amorphous SiO2 with a surface OH density of 4.1 nm⁻², band of the symmetric C-H stretch of CH2 bonded to two C (mixed with the symmetric C-H stretch of CH2 bonded to C and Si; one mode per cell) at the reacting site after the step O-H* + Si(nPr)Cl3 → O-Si(nPr)Cl2* + HCl, A_cell = 1.5 nm²; rev-vdW-DF2 (remark: not checked against measurements; one small patch, and a learned potential made the glass; the product may have lower forms); surface-normal component of the infrared intensity per cell 1.0 km/mol